DFT results

The band of the Si-O stretch of OH bonded to Si (the lower in wavenumber of 2 such; one mode per cell) at the reacting site after the step O-H* + Hf(MeCp)2Me(OMe) → O-Hf(MeCp)2(OMe)* + CH4 on α-cristobalite SiO2(101) with 4.9 single silanols per nm² (1.6 nm² cell) was studied in rev-vdW-DF2 (remark: not checked against measurements; the product may have lower forms), where its infrared intensity (per cell, field normal to the surface) equals 65 km/mol.

The band of the rock of CH3 bonded to C (the 3rd highest in wavenumber of 4 such; 2 modes per cell) at the reacting site after the step ZnEt2 → ZnEt* + Et* on bare (0001)-oriented Ru (supercell cross-section 1.0 nm²) was studied in DFT-PBEsol (remark: not checked against measurements; the product may have lower forms), where its infrared intensity (per cell, field normal to the surface) equals 0.0 km/mol.

Within DFT-PBEsol, the band of the Hf-Cl stretch of Cl bonded to Hf (3 modes per cell) at the reacting site before the step O-H* + O-HfCl3* → (O)2HfCl2* + HCl (earlier: HfCl4 binds at O-H and loses Cl as HCl) on Si(100)-(2×1) with coadsorbed OH and H (one pair per dimer, all OH along one edge of the dimer row) (supercell cross-section 1.2 nm²) (remark: not checked against measurements) is found to have an infrared intensity (per cell, field normal to the surface) of 22 km/mol.

Within r2SCAN+rVV10, the band of the bend of NH bonded to two Si (the higher in wavenumber of 2 such; one mode per cell) at the reacting site before the step O-H* + SiMe3(NMe2) → O-SiMe3* + HNMe2 on β-Si3N4(0001) with 6.0 OH and 6.0 NH per nm² (1.5 nm² cell) (remark: not checked against measurements) is found to have an infrared intensity (per cell, field normal to the surface) of 11 km/mol.